Simulation summary

According to r²SCAN+rVV10, a polar o-phase (Pca21) HfO2 (111) film with 5 layers of metal ions and vacuum on both sides (polar axis along c, each face with 1 × (2 N substituted for 3 O) per 45 Å² surface cell) (remark: not checked against measurements) has a ratio of mid-film to bulk polar displacement along the bulk polar direction of 70 %, an in-plane polar displacement of cations relative to anions at the film centre (magnitude) of 0.209 angstrom and a polar displacement of cations relative to anions at the film center, toward the positive surface of 0.056 angstrom. At the r²SCAN+rVV10 level, a polar o-phase (Pca21) Hf0.5Zr0.5O2 (010) film with 6 layers of metal ions and vacuum on both sides (polar c axis, alternating Hf and Zr planes, under -3% biaxial strain, clean surfaces) (remark: not checked against measurements) shows a ratio of mid-film to bulk polar displacement along the bulk polar direction of 90 %, an in-plane polar displacement of cations relative to anions at the film centre (magnitude) of 0.305 angstrom and a magnitude of the cation off-centring relative to the anions, perpendicular to the surface, at the centre of the film of 0.000 angstrom.